formula  case  method  remark  ΔrE relative to the infinitely separated molecule and glass, negative if exoergic [eV]
vitreous InGaZnO4  reaction In-O + HF → In-F + H-O of one molecule with one In-O bond, at one 2.12 Å bond picked for a low transition state, with the attacked In bonded to 6 O, and the leaving O to 1 Zn and 2 In at angles of 116° and 138° to the bond  r²SCAN+rVV10  this method missed its lab check on reaction energies; a learned potential made the glass; other bonds change too; the search is unsure in glasses with a metal; the molecule falls apart with no barrier; the attacked bond doesn't fully break  -1.08